We ran r²SCAN ΔSCF on r²SCAN+rVV10 geometries on an Al atom (bonded to 2 C and Cl, and to 3 Cu of the surface) of intact adsorbed AlMe2Cl on clean Cu(111) (at a coverage of 1.14/nm²) (remark: its lab check passed, but had no case like this; its calibration, in a metal, may not carry over) and found that its BE(Al 2p3/2) relative to the Fermi edge with single-line experimental calibration is 72.56 eV.